First-principles data

CrPtRbF$_7$ in Cmcm, #63
functional: r2SCAN
net moment: 0.40 μB per atom

Y2Mn2S7 in Fd-3m, spins ferromagnetic
functional: r2SCAN
remark: doubtful: it includes the strain energy of another functional's geometry
energy of formation: -1.41 eV per atom

ScLaO$_3$ in R-3c, #167, at 2 GPa
functional: PBEsol
hole mass (harmonic mean over directions): 0.815 m_e

W in Im-3m, #229
functional: LAK
bulk modulus: 307 GPa
experimental value: bulk modulus 311 GPa (293 K)